Simulation summary

formula & symmetry & method & ρλ along the worst axis [×10⁻¹⁶ Ω m²] \\
\hline
tetragonal ScAl2Ge & P4/mmm & r2SCAN & 12.3 \\
ThCoSiC & P4/nmm & r2SCAN & 21.4 \\